DFT results

Compound	Symmetry	Case	Theory	Strain energy [meV atom⁻¹]	Shear stress τ [GPa]
yttrium nickel borocarbide	I4/mmm, #139	+1.5% shear, axes [001] and [100]	SevenNet-l3i5 (machine-learned potential)	0.343	0.686